{"compound": "trigonal Zr3SSe3Te2", "space_group": "P3m1", "method": "HSE06+D3(BJ)", "calculated bandgap [eV]": 0.00}
{"compound": "Nb3Co2Mo2", "space_group": "R-3m", "method": "PET-OMat-S (machine-learned potential)", "formation enthalpy [eV per atom]": 0.17}